Calculated properties

Within r2SCAN with spin–orbit coupling, Ac₂H₂TeS (P3̄m1, no. 164) is found to have a valence-band spin splitting Δ_v of 0.00 meV, a k-linear spin-splitting coefficient of the valence band of 0.00 eV Å, an energy separation of the spin-split conduction bands of 0.00 meV and a conduction-band spin-splitting coefficient α of 0.00 eV Å.
Within r2SCAN with spin–orbit coupling, Rb₄PbU₃O₁₂ (Im3̄m, no. 229) is found to have a valence-band spin splitting Δ_v of 0.00 meV, a k-linear spin-splitting coefficient of the valence band of 0.00 eV Å, an energy separation of the spin-split conduction bands of 0.00 meV and a conduction-band spin-splitting coefficient α of 0.00 eV Å.
C₉H₉NO₂ (P1̄, no. 2) was studied in r2SCAN with spin–orbit coupling, where its valence-band spin splitting Δ_v equals 0.00 meV, its k-linear spin-splitting coefficient of the valence band equals 0.00 eV Å, its energy separation of the spin-split conduction bands equals 0.00 meV and its conduction-band spin-splitting coefficient α equals 0.00 eV Å.
Within r2SCAN with spin–orbit coupling, ordered Cs₀.₂₅Rb₀.₇₅Cl (Cmmm, no. 65) is found to have a valence-band spin splitting Δ_v of 0.00 meV, a k-linear spin-splitting coefficient of the valence band of 0.00 eV Å, an energy separation of the spin-split conduction bands of 0.00 meV and a conduction-band spin-splitting coefficient α of 0.00 eV Å.
Within r2SCAN with spin–orbit coupling, KScO2 (P63/mmc) is found to have a valence-band spin splitting Δ_v of 0.00 meV, a k-linear spin-splitting coefficient of the valence band of 0.00 eV Å, an energy separation of the spin-split conduction bands of 0.00 meV and a conduction-band spin-splitting coefficient α of 0.00 eV Å.
Within r2SCAN with spin–orbit coupling, C₁₀H₁₆FeN₆O₂ (Cc, no. 9) is found to have a valence-band spin splitting Δ_v of 0.00 meV and an energy separation of the spin-split conduction bands of 0.00 meV.
CuMgScSe₃ (Cmcm, no. 63) was studied in r2SCAN with spin–orbit coupling, where its valence-band spin splitting Δ_v equals 0.00 meV, its k-linear spin-splitting coefficient of the valence band equals 0.00 eV Å, its energy separation of the spin-split conduction bands equals 0.00 meV and its conduction-band spin-splitting coefficient α equals 0.00 eV Å.
Within r2SCAN with spin–orbit coupling, ScTeBr (Pmmn) is found to have a valence-band spin splitting Δ_v of 0.00 meV, a k-linear spin-splitting coefficient of the valence band of 0.00 eV Å, an energy separation of the spin-split conduction bands of 0.00 meV and a conduction-band spin-splitting coefficient α of 0.00 eV Å.
KBeAs (P6̄m2, no. 187) was studied in r2SCAN with spin–orbit coupling, where its valence-band spin splitting Δ_v equals 0.00 meV and its energy separation of the spin-split conduction bands equals 0.00 meV.
Within r2SCAN with spin–orbit coupling, ZrSnSe₃ (C2/m, no. 12) is found to have a valence-band spin splitting Δ_v of 0.00 meV, a k-linear spin-splitting coefficient of the valence band of 0.00 eV Å, an energy separation of the spin-split conduction bands of 0.00 meV and a conduction-band spin-splitting coefficient α of 0.00 eV Å.
Within r2SCAN with spin–orbit coupling, Cs4Na2BiSb (P-6m2) is found to have a valence-band spin splitting Δ_v of 0.00 meV and an energy separation of the spin-split conduction bands of 0.00 meV.
Within r2SCAN with spin–orbit coupling, Cu₂InBS₄ (I4̄, no. 82) is found to have a valence-band spin splitting Δ_v of 32 meV and an energy separation of the spin-split conduction bands of 0.00 meV.